Within DFT (PBEsol), a rhombohedral InNiO$_{3}$(11-20) slab [R3c] (thickness t = 10.4 Å) is found to have a surface energy per unit area of 1.2 J m⁻².
Within PET-OMat-S (machine-learned potential), the (100) surface of CoNiSi2 [P21] (8.8 Å film) is found to have a surface energy per unit area of 1.8 J m⁻².
a trigonal SrCu$_{2}$Se$_{2}$(11-20) slab [P-3m1] (thickness t = 8.2 Å) was studied in rev-vdW-DF2 (remark: doubtful: it includes the strain energy of another functional's geometry), where its surface energy per unit area equals 0.5 J m⁻².
Within DFT-LDA, an orthorhombic SrCaMgP$_{2}$(110) slab [Cmc2$_{1}$] (thickness t = 8.2 Å) (remark: doubtful: it includes the strain energy of another functional's geometry) is found to have a surface energy per unit area of 1.1 J m⁻².